DFT results

According to DFT (r2SCAN), Pt_W in tungsten mononitride in #221 has a Bader charge of Pt of 0.42 e, a magnetic moment of Pt of 0 μB, a relaxation volume of -0.2 Å³ and a shortest Pt-N distance of 2.07 Å.